{"formula": "NH3 adsorbed on Rh(211) precovered with 1.7 (EtCp) per nm²", "case": "1.78 nm² cell", "xc": "RPBE//rev-vdW-DF2", "remark": "the same calculation in rev-vdW-DF2 missed its lab check on clean surfaces; the clean surface's cell may differ in width", "adsorption energy relative to that on the clean surface (positive = destabilized) [eV]": 0.28}
{"formula": "adsorbed COOH on Ru(0001) bearing 1.3 preadsorbed 1,5-cyclooctadiene (cod) molecules per nm²", "case": "1.59 nm² cell, cod: 1,5-cyclooctadiene", "xc": "optB88-vdW//rev-vdW-DF2", "remark": "the same calculation in rev-vdW-DF2 missed its lab check on clean surfaces; the clean surface's cell may differ in width", "adsorption energy relative to that on the clean surface (positive = destabilized) [eV]": -0.15}
{"formula": "HCOOH(ads) on O-precovered Mo(110) with an O areal density of 6.2 × 10^14 cm⁻²", "case": "surface cell area 1.12 nm²", "xc": "optB88-vdW//rev-vdW-DF2", "remark": "the same calculation in rev-vdW-DF2 missed its lab check on clean surfaces", "adsorption energy relative to that on the clean surface (positive = destabilized) [eV]": 0.46}
{"formula": "adsorbed Al(CH3)2Cl on Al3Sc(111) (mixed Al/Sc termination, I precoverage 5.2 nm⁻²)", "case": "surface cell area 1.16 nm²", "xc": "r2SCAN+rVV10//rev-vdW-DF2", "remark": "the same calculation in rev-vdW-DF2 missed its lab check on clean surfaces; the layer rearranges into a higher form than its reference, and a lower one may exist; an adsorbed state may be short-lived", "adsorption energy relative to that on the clean surface (positive = destabilized) [eV]": 0.53}
{"formula": "SiHCl3 adsorbed on a PtSi(011) slab (axes b < a < c), Si-terminated and precovered with 17.7 Pt per nm²", "case": "surface cell area 1.58 nm²", "xc": "r2SCAN+rVV10//rev-vdW-DF2", "remark": "the same calculation in rev-vdW-DF2 missed its lab check on clean surfaces; an adsorbed state may be short-lived; it may split as it lands; it binds differently on the clean surface", "adsorption energy relative to that on the clean surface (positive = destabilized) [eV]": -0.41}
{"formula": "WBr5 on the Si-terminated tetragonal WSi2(112) surface at an initial Br coverage of 5.6 atoms/nm²", "case": "surface cell area 1.24 nm²", "xc": "RPBE//rev-vdW-DF2", "remark": "the same calculation in rev-vdW-DF2 missed its lab check on clean surfaces; the surface itself rearranges; the layer rearranges into a higher form than its reference, and a lower one may exist; the layer has a lower arrangement that the search missed; it binds differently on the clean surface", "adsorption energy relative to that on the clean surface (positive = destabilized) [eV]": 3.00}
{"formula": "SiH3SiHSiH3 on NiSi(111) (Ni/Si termination) precovered by 1,4-diisopropyl-1,4-diazabutadiene at 0.6 per nm²", "case": "1.54 nm² cell, iPr-dad: 1,4-diisopropyl-1,4-diazabutadiene", "xc": "RPBE//rev-vdW-DF2", "remark": "the same calculation in rev-vdW-DF2 missed its lab check on clean surfaces; the clean surface's cell may differ in width", "adsorption energy relative to that on the clean surface (positive = destabilized) [eV]": 0.05}
{"formula": "Co(EtCp)2 adsorbed on Si-terminated CoSi2(111) precovered with 8.1 H per nm²", "case": "1.49 nm² cell", "xc": "r2SCAN+rVV10//rev-vdW-DF2", "remark": "the same calculation in rev-vdW-DF2 missed its lab check on clean surfaces; includes a transfer of charge that depends on the cell, and is probably overstated; the layer has a lower arrangement that the search missed; it binds differently on the clean surface", "adsorption energy relative to that on the clean surface (positive = destabilized) [eV]": 0.59}
{"formula": "TiCl4 on Si-terminated C54 TiSi2(111) with 17.6 preadsorbed H atoms per nm²", "case": "surface cell area 1.36 nm²", "xc": "RPBE//rev-vdW-DF2", "remark": "the same calculation in rev-vdW-DF2 missed its lab check on clean surfaces; the surface itself rearranges; the layer has a lower arrangement that the search missed; the search may have missed a lower arrangement of the layer; may include a further rebuilding of the surface; it binds differently on the clean surface", "adsorption energy relative to that on the clean surface (positive = destabilized) [eV]": -0.30}
{"formula": "Al(CH3)3 adsorbed on Al/Co-terminated CoAl(110) precovered with 6.6 Cl per nm²", "case": "0.91 nm² cell", "xc": "rev-vdW-DF2", "remark": "this method missed its lab check on clean surfaces; an adsorbed state may be short-lived; it may split as it lands; it binds differently on the clean surface", "adsorption energy relative to that on the clean surface (positive = destabilized) [eV]": 0.84}
{"formula": "AlH(CH3) adsorbed on Al-terminated RuAl(100) precovered with 1.9 chd per nm²", "case": "1.61 nm² cell, chd: 1,3-cyclohexadiene", "xc": "rev-vdW-DF2", "remark": "this method missed its lab check on clean surfaces; the clean surface's cell may differ in width", "adsorption energy relative to that on the clean surface (positive = destabilized) [eV]": -0.12}
{"formula": "SiH3 on Co/Si-terminated CoSi(100) with preadsorbed acac (2.6 nm⁻²)", "case": "1.56 nm² cell, acac: acetylacetonate", "xc": "RPBE//rev-vdW-DF2", "remark": "the same calculation in rev-vdW-DF2 missed its lab check on clean surfaces; the clean surface's cell may differ in width", "adsorption energy relative to that on the clean surface (positive = destabilized) [eV]": 0.88}
{"formula": "Ni(CH2CHCH2)2 adsorbed on Si-terminated NiSi2(111) precovered with 5.2 CH2CHCH2 per nm²", "case": "1.15 nm² cell", "xc": "RPBE//rev-vdW-DF2", "remark": "the same calculation in rev-vdW-DF2 missed its lab check on clean surfaces; the surface itself rearranges; it may split as it lands; the layer has a lower arrangement that the search missed; the search may have missed a lower arrangement of the layer; it binds differently on the clean surface", "adsorption energy relative to that on the clean surface (positive = destabilized) [eV]": 1.84}
{"formula": "H adsorbed as a single atom on Ir(211) carrying 2.2 C5H4CH3 fragments/nm²", "case": "surface cell area 1.82 nm²", "xc": "optB88-vdW//rev-vdW-DF2", "remark": "the same calculation in rev-vdW-DF2 missed its lab check on clean surfaces; the clean surface's cell may differ in width", "adsorption energy relative to that on the clean surface (positive = destabilized) [eV]": 0.11}
{"formula": "SiH2I2 adsorbed on Si-terminated IrSi(011) (axes b < a < c) precovered with 8.9 Cl per nm²", "case": "1.57 nm² cell", "xc": "RPBE//rev-vdW-DF2", "remark": "the same calculation in rev-vdW-DF2 missed its lab check on clean surfaces; it may split as it lands; an adsorbed state may be short-lived; it binds differently on the clean surface", "adsorption energy relative to that on the clean surface (positive = destabilized) [eV]": -0.02}
{"formula": "SiHCl2 adsorbed on Si-terminated tetragonal MoSi2(112) precovered with 3.6 (Cp) per nm²", "case": "surface cell area 1.65 nm²", "xc": "optB88-vdW//rev-vdW-DF2", "remark": "the same calculation in rev-vdW-DF2 missed its lab check on clean surfaces; the layer rearranges into a higher form than its reference, and a lower one may exist; an adsorbed state may be short-lived; the search may have missed a lower arrangement of the layer; the clean surface's cell may differ in width", "adsorption energy relative to that on the clean surface (positive = destabilized) [eV]": 0.99}
{"formula": "AlH(CH3)2 adsorbed on the Al-terminated Al3Ti(110) surface pre-covered by 6.4 I nm⁻²", "case": "surface cell area 1.4 nm²", "xc": "optB88-vdW//rev-vdW-DF2", "remark": "the same calculation in rev-vdW-DF2 missed its lab check on clean surfaces; the surface itself rearranges; the layer rearranges into a lower form than its reference; an adsorbed state may be short-lived; the layer has a lower arrangement that the search missed; it binds differently on the clean surface", "adsorption energy relative to that on the clean surface (positive = destabilized) [eV]": 0.39}
{"formula": "SiH3Cl adsorbed on Si-terminated Mo3Si(110) precovered with 17.7 Mo per nm²", "case": "1.35 nm² cell", "xc": "RPBE//rev-vdW-DF2", "remark": "the same calculation in rev-vdW-DF2 missed its lab check on clean surfaces; an adsorbed state may be short-lived; it may split as it lands; it binds differently on the clean surface", "adsorption energy relative to that on the clean surface (positive = destabilized) [eV]": 0.66}
{"formula": "Al(C2H5)3 adsorbed on Al-terminated θ-CuAl2(001) precovered with 6.2 I per nm²", "case": "1.46 nm² cell", "xc": "optB88-vdW//rev-vdW-DF2", "remark": "the same calculation in rev-vdW-DF2 missed its lab check on clean surfaces; it binds differently on the clean surface", "adsorption energy relative to that on the clean surface (positive = destabilized) [eV]": 0.46}
{"formula": "SiH3SiH2 adsorbed on Ru/Si-terminated CsCl-type RuSi(110) precovered with 14.4 F per nm²", "case": "0.97 nm² cell", "xc": "optB88-vdW//rev-vdW-DF2", "remark": "the same calculation in rev-vdW-DF2 missed its lab check on clean surfaces; the surface itself rearranges; the layer rearranges into a lower form than its reference; an adsorbed state may be short-lived; a bond is so stretched that an adsorbate may be little more than its pieces; the search may have missed a lower arrangement of the layer; may include a further rebuilding of the surface; the layer is metastable; the clean surface was searched harder than the layer", "adsorption energy relative to that on the clean surface (positive = destabilized) [eV]": 2.52}
{"formula": "Si2H6/Si-covered δ-Ni2Si(100) (b < a < c, Ni-terminated, 13.4 Si/nm²)", "case": "surface cell area 1.05 nm²", "xc": "RPBE//rev-vdW-DF2", "remark": "the same calculation in rev-vdW-DF2 missed its lab check on clean surfaces; it may split as it lands; it binds differently on the clean surface", "adsorption energy relative to that on the clean surface (positive = destabilized) [eV]": 2.31}
{"formula": "CH3 on Al/Ni-terminated NiAl(110) with preadsorbed acac (2.4 nm⁻²)", "case": "1.64 nm² cell, acac: acetylacetonate", "xc": "r2SCAN+rVV10//rev-vdW-DF2", "remark": "the same calculation in rev-vdW-DF2 missed its lab check on clean surfaces; the clean surface's cell may differ in width", "adsorption energy relative to that on the clean surface (positive = destabilized) [eV]": 0.07}